r²SCAN run on orthorhombic Ag2BaGeS4 (space group I222, #23) finished: net magnetic moment = 0.00 μB per atom
r²SCAN run on cubic BiK3O3 (space group I-43m, #217) finished: net magnetic moment = 0.00 μB per atom
r²SCAN run on monoclinic thallium(I) tungstate (space group C2, #5) finished: net magnetic moment = 0.00 μB per atom
r²SCAN+U run on spherocobaltite (cobalt(II) carbonate) finished: net magnetic moment = 0.00 μB per atom